Simulation summary

Calculations on CuNiO4Pt in Imma with r²SCAN+U yield a magnetization M of 0.1 μB/atom. Calculations on C5H9NO in P2_1/c with r²SCAN+rVV10 yield a ΔE(VB1–VB2) of 0.00 eV.